Computed values

Calculations on Ca on Hf's site next to W on Hf's site in monoclinic HfO2 [P21/c] (charge -2, spin 1, about C1 symmetry, nucleus: W with 7 O at 1.97 to 2.21 Å, part of the defect and with the most spin) with r2SCAN on HSE06 geometries (remark: transition-metal guests' couplings missed their lab check; the orbital term is left out, and may be large; the isotropic part lacks core polarization; in a test radical the isotropic part was over 25% off the all-electron value) yield an axial hyperfine parameter b for ¹⁸³W (with A∥ = a + 2b) of 9.02 MHz.
Calculations on the Sr_Hf–W_Hf center in hafnium zirconate [Pc, #7] (polar orthorhombic phase, Hf and Zr in alternate (001) planes, charge +1, spin 1/2, about C1 symmetry, nucleus: W with 7 O at 1.77 to 2.30 Å, part of the defect, 3.77 Å from the atom with the most spin) with DD-PBE0 on HSE06 geometries (remark: transition-metal guests' couplings missed their lab check; this charge is never the stable one; the isotropic part lacks core polarization) yield an axial hyperfine parameter b for ¹⁸³W (with A∥ = a + 2b) of 0.03 MHz.